Simulation summary

We ran MS-B86bl on tetragonal IrTi (remark: doubtful: it includes the strain energy of another functional's geometry) and found that its structural energy difference relative to the Cmmm form is 17.42 meV atom⁻¹.